- Al3GaTe4 in Pm-3m: HISS (remark: doubtful) ΔH_mix relative to GaTe (Fm-3m) and AlTe (Fm-3m) -14.92 meV atom⁻¹